Computed values

Within r2SCAN-D4//PBE0-D3(BJ), the gas-phase reaction BiH3 + H2O → BiH2(OH) + H2 (remark: not checked against measurements; the barrier from the reactants' complex may be much higher) is found to have a ΔH‡ (298 K), one step, relative to separated reactants of 134.2 kJ mol⁻¹.

AlHCl* → AlCl* + H* on the Al-terminated θ-CuAl<sub>2</sub>(001) surface was studied in RPBE//rev-vdW-DF2, where its barrier height from the adsorbed reactant to the transition state equals 0.59 eV.

Within r²SCAN, the O<sub>i</sub>–C<sub>Si</sub> complex in low quartz (SiO<sub>2</sub>) (charge 0) is found to have an O Bader charge (one atom, 3.0 Å from the defect center) of -1.61 e, a Si Bader charge (one atom, 3.2 Å from the defect center) of 3.23 e, a Si Bader charge (one atom, 3.3 Å from the defect center) of 3.23 e, an O Bader charge (one atom, 3.3 Å from the defect center) of -1.61 e, an avg. Bader charge (2 O sites, 3.4 Å from defect center) of -1.62 e and an O Bader charge (one atom, 3.7 Å from the defect center) of -1.61 e.

the aqueous cleavage of the Si-N bond of Si(NHSiH3)2(OH)-NHSiH3 (a cluster model of silicon nitride) by water (helped by H2SO4) (3 further explicit waters, etchant at 1 mol/L, its parts already together, associative path) was studied in ωB97M-V/C-PCM//B3LYP-D4 (remark: this method missed its lab check), where its G(INT3, adduct) − G(separated reactants) at 25 °C equals 2.5 kJ mol⁻¹, its TS4 Gibbs energy ΔG referenced to the separate reactants at 25 °C (Si–N bond rupture) equals 11.7 kJ mol⁻¹ and its relative free energy of the product complex (PC) at 25 °C, with the sum of the isolated reactants set to zero equals -46.2 kJ mol⁻¹.

Within LAK on r2SCAN geometries, an O atom (bonded to 2 In and 1 Ga; 3.88 Å from the defect) at interstitial H (charge -1; as a hydroxyl; nearest metals Ga at 2.4 Å, Ga at 2.4 Å, Ga at 2.5 Å, In at 2.7 Å and In at 2.9 Å) in amorphous In-Ga-Zn oxide (In:Ga:Zn = 1:4:1) (remark: such values missed their lab check; a learned potential made the glass; metals trap two of the electrons, and in HSE06 such forms are almost never as stable as charge +1; includes a lasting rearrangement of the glass; the sign means little, as η is near 1) is found to have a ¹⁷O NMR quadrupolar coupling parameter C_Q of -4.95 MHz.

Within r2SCAN+rVV10, iridium cluster (n = 2) on a bare alpha-phase MoO<sub>3</sub>(010) substrate (unreacted with the surface) (remark: this method missed its lab check; an atom lies within the surface) is found to have an energy of the heaped or upright form less the flat-lying form of 1.88 eV.

Within r2SCAN+rVV10, the reaction SiH3CH3(g) → SiH2CH3* + H* (dissociative adsorption; SiH2CH3 goes to the Ge atom and H to the Si atom) at neighbouring atoms of two dimers in one row (bare Si and bare Ge) on clean silicon (001) surface with a 2×1 reconstruction (2.36 nm² cell) (remark: a state with two lone dangling bonds may have a lower, spin-polarized form) is found to have a new Si-Ge bond length in the product of 2.37 Å and a new H-Si bond length in the product of 1.49 Å.

the gas-phase reaction CoCp(chd) + NH3 → Co(NH2)(chd) + CpH (chd: 1,3-cyclohexadiene) was studied in CCSD(T)//PBE0-D3(BJ) (remark: not checked against measurements; the saddle lies below the separated products; a large T1 diagnostic; the products need a change of spin; the barrier from the reactants' complex may be much higher), where its ΔH‡ (298 K), one step, relative to separated reactants equals 212.7 kJ mol⁻¹.

polar orthorhombic (Pca21) Hf0.5Zr0.5O2 with Ga on 12.5% of the cation sites and compensating vacancies on 3.12% of the O sites ((001) film at -2% biaxial strain, one quasi-random Hf14Zr14Ga4O62 cell, single domain, axis 1 the long one and 3 along the polarization as counted from fluorite) was studied in LDA (remark: not checked against measurements), where its elastic constant C<sub>44</sub> equals 70 GPa, its elastic constant C<sub>55</sub> equals 60 GPa and its elastic constant C<sub>66</sub> equals 86 GPa.

The reaction [C2H5O]* + Hf(NMe2)4 → NMe2* + [C2H5O]Hf(NMe2)3 (Hf(NMe2)4 = tetrakis(dimethylamido)hafnium) at a full inhibitor layer of ethanol (bound by EtOH + OH* → C2H5O* + H2O; 4.7 per nm²) on amorphous Ta<sub>2</sub>O<sub>5</sub> with 4.7 OH per 100 Å² of surface (1.27 nm² cell) was studied in r2SCAN+rVV10 (remark: not checked against measurements; one patch of a glass that a learned potential made; the slab has a lower form), where its E(separated products) − E(separated reactants) equals -0.20 eV.

Within transition-state theory on HSE06-D3(BJ)//r2SCAN+rVV10, the etch step (*N)2(*NH)HfF + HF(g) + H2O(g) → (*N)2HfF2···*NH2 + H2O(g) (HF adding across the Hf-N back bond (to *NH), with H2O as the proton's relay; Hf in place of the reacting Si atom; the site also has a dative bond to *NH) on β-Si3N4(0001) with 6.0 NH2 and 6.0 NH per nm² (1.50 nm² cell) (remark: r2SCAN+rVV10 missed its lab check on barriers) is found to have a log₁₀ of the surface reaction rate constant k (s⁻¹) from the adsorbed state at 25 °C of 6.8, a log₁₀ of the surface reaction rate constant k (s⁻¹) from the adsorbed state at 250 °C of 9.6 and a log₁₀ of the surface reaction rate constant k (s⁻¹) from the adsorbed state at 600 °C of 11.1.

A C atom (bonded to 3 H and Si; one of 2 alike) of intact adsorbed SiMe2(NMe2)2 on Mo(110) surface with a 1/2 ML (2×1) oxygen overlayer in threefold sites (coverage 0.89 per nm²) was studied in PBEsol ΔSCF on r2SCAN+rVV10 geometries (remark: its lab check passed, but had no case like this; the hole is probably overscreened in this small cell), where its binding energy of the C 1s photoemission line (zero at the Fermi level, calibrated using one measured line) equals 284.01 eV.

An O atom (bonded to 3 In; 3.93 Å from the defect) at an O vacancy holding one H (charge +1; as H on metal; the missing O was bonded to 1 In, 1 Ga and 2 Zn; nearest metals Zn at 1.9 Å, Zn at 2.0 Å, Ga at 2.9 Å, Ga at 3.0 Å and In at 3.7 Å) in amorphous indium gallium zinc oxide with an atomic ratio of In:Ga:Zn = 4:2:3 was studied in r²SCAN (remark: not checked against measurements; a learned potential made the glass; includes a lasting rearrangement of the glass; without the cell's charged background, about 0.2 eV higher per unit of positive charge; with the core hole its sign may differ), where its initial-state O 1s core-level binding energy shift relative to the O average in the defect-free film equals -0.07 eV and its initial-state O 1s core-level binding energy shift relative to the same atom in the defect-free structure equals 0.18 eV.

Within HSE06-D3(BJ)//r2SCAN+rVV10, the reaction O-[C2H5]* + MoO2Cl2 → O-MoOCl2(O[C2H5])* at a full inhibitor layer of iodoethane (bound by EtI + H* → C2H5* + HI; 4.5 per nm²), less one molecule per cell, on amorphous Al<sub>2</sub>O<sub>3</sub> with 7.2 OH per 100 Å² of surface (1.11 nm² cell) (remark: not checked against measurements; one patch of a glass that a learned potential made; the slab has a lower form) is found to have a transition-state level, with the zero of energy at the separated reactants of 1.65 eV, a ΔE‡ (from the adsorbed state) of 2.87 eV and a reaction energy from the separated reactants to the adsorbed products of -0.87 eV.

the (43-74) twin boundary in ruthenium with the hexagonal close-packed structure was studied in PBEsol (remark: the same calculation in r2SCAN missed its lab check; a lower structure may exist; may depend on the cell's size), where its grain boundary energy per unit area equals 2.134 J/m².

Within r2SCAN+rVV10, a supported Au_3 cluster on bare m-HfO<sub>2</sub>(-111) (unreacted with the surface) (remark: this method missed its lab check) is found to have an energy of the heaped or upright form less the flat-lying form of 0.12 eV.

Within r2SCAN-D4//ωB97X-D3(BJ), the gas-phase dissociative ionization e⁻ + Al(nPr)Cl → Al(nPr) + Cl⁺ + 2 e⁻ (remark: not checked against measurements) is found to have a thermochemical threshold E<sub>th</sub>(0 K) of 17.06 eV.

a single Ru adatom on one layer of pseudomorphic Cu on Ir(111) was studied in r2SCAN+rVV10 (remark: not checked against measurements; the adatom is metastable, as it's lower once it enters or rearranges the surface; it may sink or react before it hops; it's partly embedded in the top layer; the added element's arrangement is assumed), where its activation energy for adatom hopping along the easiest direction equals 0.298 eV and its E<sub>a</sub> for exchange with a surface atom equals 0.240 eV.

Within ωB97M-V//ωB97X-D3(BJ), the gas-phase dissociative ionization e⁻ + Zn(allyl)2 → Zn(allyl) + allyl⁺ + 2 e⁻ (remark: not checked against measurements) is found to have a thermochemical threshold E<sub>th</sub>(0 K) of 10.36 eV.

the gas-phase reaction WOI3 → WOI2 + I was studied in a collision-limit estimate on ωB97M-V//PBE0-D3(BJ) with Lindemann falloff (remark: not checked against measurements), where its upper-limit log10 k (k in s⁻¹) at 300 °C with 100 Pa of N<sub>2</sub> as bath gas equals -5.1.

Er-substituted polar orthorhombic ZrO<sub>2</sub> with Er on 6.25% of cation sites and 1.56% of the O sites vacant to compensate it (stress-free, one quasi-random Zr30Er2O63 cell) was studied in HSE06 (remark: not checked against measurements), where its Hill-averaged bulk modulus equals 203 GPa and its G<sub>VRH</sub> equals 99 GPa.

Within ωB97M-V//ωB97X-D3(BJ), gaseous CHCl=CHCl (name: (Z)-1,2-dichloroethylene) (remark: not checked against measurements) is found to have an AEA (highly stretched anion) of 0.04 eV and an E(neutral) − E(anion) at the optimised anion geometry (strongly stretched) of 2.68 eV.

Within LAK on r2SCAN geometries, an H atom (neighbours Ga at 1.53 Å (which has 3 O); nearest O at 2.75 and 2.85 Å) at an O vacancy holding one H (charge -1; as H on metal; the missing O was bonded to 1 In, 1 Ga and 1 Zn; nearest metals In at 2.0 Å, Zn at 2.0 Å, Ga at 2.0 Å, Ga at 3.0 Å and Zn at 3.7 Å) in underdense amorphous InGaZnO<sub>4</sub> of density 4.75 g/cm³ (remark: such values missed their lab check, which had only other elements; a learned potential made the glass; it may ionize in a larger cell; metals trap two of the electrons, and in HSE06 such forms are almost never as stable as charge +1) is found to have a NQCC C_Q for ²H of 0.087 MHz and an EFG tensor asymmetry of 0.06.

Within scalar-relativistic r2SCAN, the Ni + Hg system (two neutral atoms in free space) (lowest electronic state found, head-on collision, by centre-of-mass energy) (remark: not checked against measurements) is found to have an apsis of the collision at 1000 eV of 0.661 Å and an apsis of the collision at 3000 eV of 0.4857 Å.